First-principles data

WC run on IrRhO4 (Cmmm) (remark: doubtful: it includes the strain energy of another functional's geometry) finished: mixing enthalpy with respect to P42/mnm RhO2 and P42/mnm IrO2 = -22.81 meV per atom
revPBE run on Ga7AsSb6 (Cm), Sn_{Sb} defect (site 3 of 6), substitution level 1/18 (remark: doubtful) finished: average DOS within approximately ±0.4 eV of the Fermi level = 0.089 states/eV per atom